DFT results

Crystal & Symmetry & System & Functional & Remark & Result \\
\hline
orthorhombic ZrAl & Cmcm & exchange of a host Zr atom with a neighboring Zr vacancy, jump vector (1, 0, 0) in fractional coordinates, jump length 3.37 Å & RPBE + a wind-force scattering model & the same calculation in r2SCAN missed its lab check; the calculated sign isn't robust; its sign is often wrong in transition metals & electromigration wind-force coefficient K, Z*_wind × ρ, with j parallel to the jump vector (negative = force in the direction of electron flow) -2 μΩ cm \\
Pt(CH2CHCH2)(CH2CCH2) adsorbed on Pt(111) & - & - & rev-vdW-DF2 & - & net Bader charge of the adsorbate 0.19 e; ΔΦ upon adsorption (1 adsorbate per 1.29 nm²) -1.22 eV; wavenumber of the stiffest harmonic adsorbate mode 3088 cm-1 \\
clean ruthenium (0001) versus OH-terminated amorphous HfO2 (6.7 OH/nm²) & - & initial uptake of tetrakis(dimethylamido)hafnium after the inhibitor bis(dimethylamino)dimethylsilane (100 Pa; a layer with a one-molecule gap in each cell wherever it stays), under 10 Pa of precursor & transition-state theory on optB88-vdW//r²SCAN+rVV10 (no better than guessing on published processes) & r2SCAN+rVV10 missed its lab check on sticking probabilities; first steps on ideal surfaces, not a film's selectivity; one patch of a glass that a learned potential made; this approach missed its lab check on selectivity; uptake on HfO2 may be too high; uptake on Ru(0001) is rough & log10 of the ratio of the uptake rate on Ru(0001) to that on HfO2 at 150 °C -4.5; log10 of the ratio of the uptake rate on Ru(0001) to that on HfO2 at 250 °C -5.7; log10 of the ratio of the uptake rate on Ru(0001) to that on HfO2 at 350 °C -6.4 \\
anti-CdI2-type Ti2O & P-3m1 & - & RPBE//rev-vdW-DF2 & not checked against measurements & ΔfG at T = 200 °C, harmonic, referenced to Ti(s) + O2(g) at p(O2) = 1 bar -1.485 eV/atom; ΔfG at T = 300 °C, harmonic, referenced to Ti(s) + O2(g) at p(O2) = 1 bar -1.449 eV/atom; ΔfG at T = 400 °C, harmonic, referenced to Ti(s) + O2(g) at p(O2) = 1 bar -1.414 eV/atom \\
hydrogen-terminated Si(001) 2×1 surface & - & band of the wag of BH2 bonded to two Si (mixed with the antisymmetric Si-B stretch of BH2 bonded to two Si; bend of SiH bonded to B and two Si; one mode per cell) at the reacting site after the step BH3(g) + H* → BH2* + H2(g) (at a surface Si atom), lateral cell size 2.4 nm² & DFT-PBEsol & the product may have lower forms & band position (harmonic approximation) 746 cm-1 \\
aqueous [Ru(C2O4)(OH)(H2O)3] & - & octahedral, doublet, ligand bound by 2 carboxyl O; ligand, in any protonation state: oxalate & ωB97M-V/SMD//B3LYP-D4 with no outer waters & - & min. Wiberg BO for Ru–O(carboxyl) 0.43; greatest Wiberg BO of any Ru–O(carboxy) bond 0.44; ruthenium–hydroxo Wiberg bond order (WBO) 0.74; lowest Wiberg index between ruthenium and an aqua ligand 0.26; maximum Ru–OH₂ Wiberg bond index 0.29 \\
InF3 + Si2H6 → In(SiH3)F2 + SiH3F (silylation, gas phase) & - & - & ωB97M-V//ωB97X-D3(BJ) & - & Eckart tunneling correction factor for the highest transition state at 100 °C 1; Eckart tunneling correction factor for the highest transition state at 200 °C 1; Eckart tunneling correction factor for the highest transition state at 300 °C 1; Eckart tunneling correction factor for the highest transition state at 400 °C 1 \\
single hydrogen adatom on a bare GaN(10-10) surface & - & - & transition-state theory on PBEsol with r²SCAN+rVV10's prefactor & the same calculation in r2SCAN+rVV10 missed its lab check on barriers & single-path hopping rate in the second most favourable direction at 25 °C 3.5e-23 s⁻¹; single-path hopping rate in the second most favourable direction at 100 °C 5.4e-16 s⁻¹; single-path hopping rate in the second most favourable direction at 250 °C 9.4e-08 s⁻¹; single-path hopping rate in the second most favourable direction at 400 °C 0.0037 s⁻¹ \\